1. α-quartz SiO₂(0001) with a geminal silanol density of 9.7 × 10^14 OH/cm², etch step (*O)SiF3 + HF(g) + iPrOH(g) → *OH + CH3(CH(CH3)(OH))(g) + SiF4(g) (HF breaking the last Si-O back bond, with iPrOH as the proton's relay; once the site has reacted with 1 HF), 1.44 nm² slab cell: rev-vdW-DF2//r²SCAN+rVV10 (remark: r2SCAN+rVV10 missed its lab check on barriers) activation barrier (from the adsorbed state) 1.29 eV, transition-state energy (relative to the separated reactants) -0.12 eV, reverse barrier (from the adsorbed products) 0.64 eV, overall barrier (largest rise from any state to a later one, desorption included) 1.29 eV